crystal  symmetry  case  theory  remark  ⁹¹Zr quadrupole coupling constant C_Q [MHz]  local spin population from Voronoi analysis [electrons]
monoclinic ZrO2  No. 14  Ca–H complex (Ca_Zr–H_i), charge 0, spin 1/2, about C1 symmetry, nucleus: Zr with 7 O at 2.07 to 2.23 Å, 3.56 Å from the atom with the most spin, mean of 2 alike  DD-PBE0 on HSE06 geometries  this charge is never the stable one  -21.8  -0.003